Computed values

rev-vdW-DF2 run on monoclinic HfTi₃Si₄ [Pm] finished: theoretical band gap = 0.00 eV
GGA-PBEsol run on trigonal Ir₃Co₇ [P3m1], ε_biax = +1% in the (0001) plane finished: strain normal to the (0001) plane = -0.635 %